Computed values

anatase TiO2, substitutional vanadium on the Ti site, charge -1, spin 1, about C2v symmetry, nucleus: O with 2 Ti at 1.88 to 1.95 Å and 1 V at 1.97 Å, 1.97 Å from the atom with the most spin, mean of 2 alike; PBEsol on HSE06 geometries; ¹⁷O Fermi contact term 3.83 MHz; anisotropic ¹⁷O hyperfine coupling constant b (A∥ = a + 2b) -0.17 MHz; spin density integrated over the atom's Voronoi cell -0.005 electrons
cassiterite (SnO2), substitutional Zn on the Sn site paired with H at an interstitial site, charge 0, spin 1/2, about C1 symmetry, nucleus: O with 2 Sn at 2.15 to 2.16 Å and 1 Zn at 2.35 Å, with the most spin; PBEsol on HSE06 geometries; ¹⁷O Fermi contact term -20.3 MHz; anisotropic ¹⁷O hyperfine coupling constant b (A∥ = a + 2b) -78.7 MHz; electric quadrupole interaction constant eQV_zz/h of O-17 -5.37 MHz; spin density integrated over the atom's Voronoi cell 0.554 electrons
zircon-type HfSiO4, substitutional vanadium on the Hf site, charge 0, spin 1/2, about D2d symmetry, nucleus: O with 1 Si at 1.62 Å and 2 Hf at 2.12 to 2.26 Å, 4.04 Å from the atom with the most spin, mean of 8 alike; PBEsol on HSE06 geometries; ¹⁷O Fermi contact term -0.38 MHz; anisotropic ¹⁷O hyperfine coupling constant b (A∥ = a + 2b) -0.28 MHz; spin density integrated over the atom's Voronoi cell 0.001 electrons
HfO2 [Pca2_1, No. 29], substitutional C on the O site paired with substitutional Zr on the Hf site, charge +1, spin 1/2, on the O site with 4 Hf at a mean 2.18 Å, about C1 symmetry, nucleus: O with 1 C at 1.43 Å, 3 Hf at 2.13 to 2.74 Å and 1 Zr at 2.18 Å, 1.43 Å from the atom with the most spin; PBEsol on HSE06 geometries (remark: the electron may be partly the host's own); ¹⁷O Fermi contact term -5.00 MHz; anisotropic ¹⁷O hyperfine coupling constant b (A∥ = a + 2b) -18.2 MHz; electric quadrupole interaction constant eQV_zz/h of O-17 -7.30 MHz; spin density integrated over the atom's Voronoi cell 0.109 electrons
HfZrO4 [Pc], Al on Hf's site next to La on Hf's site, polar orthorhombic phase, Hf and Zr in alternate (001) planes, charge -1, spin 1/2, about C1 symmetry, nucleus: O with 1 Al at 2.00 Å, 1 Hf at 2.08 Å, 1 O at 2.20 Å and 1 Zr at 2.22 Å, 2.2 Å from the atom with the most spin; DD-PBE0 on HSE06 geometries (remark: this charge is never the stable one); ¹⁷O Fermi contact term -65.4 MHz; anisotropic ¹⁷O hyperfine coupling constant b (A∥ = a + 2b) -58.4 MHz; electric quadrupole interaction constant eQV_zz/h of O-17 -4.83 MHz; spin density integrated over the atom's Voronoi cell 0.358 electrons
tetragonal TiSrO3 [I4/mcm, No. 140], substitutional Cr on the Ti site, charge +1, spin 1/2, about C1 symmetry, nucleus: O with 1 Cr at 1.76 Å, 1 Ti at 2.26 Å and 3 Sr at 2.60 to 2.80 Å, 1.76 Å from the atom with the most spin; r²SCAN on HSE06 geometries (remark: some of the distortion may be the host's own; in a test radical the isotropic part was over 25% off the all-electron value); ¹⁷O Fermi contact term 7.82 MHz; anisotropic ¹⁷O hyperfine coupling constant b (A∥ = a + 2b) -3.86 MHz
alpha-quartz SiO2 [P3221], Os on Si's site, charge +2, spin 1, about C2 symmetry, nucleus: O with 2 Si at 1.58 to 1.62 Å, 3.95 Å from the atom with the most spin, mean of 2 alike; HSE (remark: the ground state is unsure); ¹⁷O Fermi contact term -0.31 MHz; anisotropic ¹⁷O hyperfine coupling constant b (A∥ = a + 2b) -0.61 MHz; electric quadrupole interaction constant eQV_zz/h of O-17 -5.49 MHz; EFG asymmetry parameter η 0.28; spin density integrated over the atom's Voronoi cell 0.005 electrons; Np↑ − Np↓ in the atom's PAW sphere 0.005 electrons
α-Al2O3 [R-3c], Ga on Al's site next to a vacancy of Al, charge -2, spin 1/2, about C1 symmetry, nucleus: O with 3 Al at 1.86 to 2.00 Å, with the most spin; HSE; ¹⁷O Fermi contact term -52.6 MHz; anisotropic ¹⁷O hyperfine coupling constant b (A∥ = a + 2b) -123 MHz; electric quadrupole interaction constant eQV_zz/h of O-17 -13.0 MHz; EFG asymmetry parameter η 0.23; spin density integrated over the atom's Voronoi cell 0.793 electrons; Ns↑ − Ns↓ in the atom's PAW sphere 0.012 electrons
cubic Y2O3, substitutional Zr on the Y site paired with an O monovacancy, charge 0, spin 1/2, on the Y site with 6 O at a mean 2.28 Å, about C1 symmetry, nucleus: O with 1 Zr at 2.09 Å and 3 Y at 2.28 to 2.34 Å, 2.09 Å from the atom with the most spin; HSE; ¹⁷O Fermi contact term -2.92 MHz; anisotropic ¹⁷O hyperfine coupling constant b (A∥ = a + 2b) -3.97 MHz; electric quadrupole interaction constant eQV_zz/h of O-17 -0.73 MHz; EFG asymmetry parameter η 0.58; spin density integrated over the atom's Voronoi cell 0.047 electrons; Np↑ − Np↓ in the atom's PAW sphere 0.013 electrons
beta-Ga2O3 [C2/m], Fe on Ga's site next to Li on Ga's site, charge 0, spin 5/2, on the Ga site with 4 O at a mean 1.84 Å and the Ga site with 6 O at a mean 2.00 Å, about C1 symmetry, nucleus: O with 2 Ga at 1.85 to 1.97 Å and 1 Fe at 1.93 Å, 1.93 Å from the atom with the most spin; r²SCAN on HSE06 geometries (remark: in a test radical the isotropic part was over 25% off the all-electron value); ¹⁷O Fermi contact term -12.3 MHz; anisotropic ¹⁷O hyperfine coupling constant b (A∥ = a + 2b) -1.20 MHz
α-quartz GeO2 [P3_121, No. 152], substitutional Hf on the Ge site paired with a Ge monovacancy, charge -1, spin 1/2, about C1 symmetry, nucleus: O with 1 O at 1.31 Å and 1 Ge at 1.85 Å, 1.31 Å from the atom with the most spin; DD-PBE0 on HSE06 geometries; ¹⁷O Fermi contact term -36.2 MHz; anisotropic ¹⁷O hyperfine coupling constant b (A∥ = a + 2b) -55.6 MHz; electric quadrupole interaction constant eQV_zz/h of O-17 -13.3 MHz; spin density integrated over the atom's Voronoi cell 0.296 electrons
monoclinic ZrO2 [P2_1/c, No. 14], substitutional Al on the Zr site paired with F at an interstitial site, charge -1, spin 1/2, about C1 symmetry, nucleus: O with 1 O at 2.07 Å and 3 Zr at 2.21 to 2.26 Å, part of the defect and with the most spin; DD-PBE0 on HSE06 geometries (remark: this charge is never the stable one); ¹⁷O Fermi contact term -51.3 MHz; anisotropic ¹⁷O hyperfine coupling constant b (A∥ = a + 2b) -97.4 MHz; electric quadrupole interaction constant eQV_zz/h of O-17 -9.04 MHz; spin density integrated over the atom's Voronoi cell 0.611 electrons
wurtzite ZnO [P6_3mc, No. 186], substitutional S on the O site paired with an O monovacancy, charge +1, spin 1/2, about Cs symmetry, nucleus: O with 4 Zn at 1.94 to 1.99 Å, 4.73 Å from the atom with the most spin, mean of 2 alike; r²SCAN on HSE06 geometries (remark: this charge is never the stable one; in a test radical the isotropic part was over 25% off the all-electron value); ¹⁷O Fermi contact term -13.9 MHz; anisotropic ¹⁷O hyperfine coupling constant b (A∥ = a + 2b) -3.75 MHz
hexagonal La2O3, substitutional Si on the La site paired with an O monovacancy, charge +2, spin 1/2, on the O site with 6 La at a mean 2.73 Å, about Cs symmetry, nucleus: O with 1 Si at 1.65 Å and 3 La at 2.65 to 2.84 Å, 5.35 Å from the atom with the most spin, mean of 2 alike; HSE; ¹⁷O Fermi contact term -6.67 MHz; anisotropic ¹⁷O hyperfine coupling constant b (A∥ = a + 2b) -1.28 MHz; electric quadrupole interaction constant eQV_zz/h of O-17 -3.10 MHz; EFG asymmetry parameter η 0.24; spin density integrated over the atom's Voronoi cell 0.041 electrons; Ns↑ − Ns↓ in the atom's PAW sphere 0.001 electrons
MgO [Fm-3m], Sc on Mg's site next to a vacancy of Mg, charge +1, spin 1, about C2v symmetry, nucleus: O with 6 Mg at 2.06 to 2.13 Å, 2.94 Å from the atom with the most spin, mean of 2 alike; HSE (remark: HSE06, which gave the structure, may spread the hole too far); ¹⁷O Fermi contact term -0.81 MHz; anisotropic ¹⁷O hyperfine coupling constant b (A∥ = a + 2b) -2.43 MHz; electric quadrupole interaction constant eQV_zz/h of O-17 -0.65 MHz; EFG asymmetry parameter η 0.57; spin density integrated over the atom's Voronoi cell 0.026 electrons; Np↑ − Np↓ in the atom's PAW sphere 0.024 electrons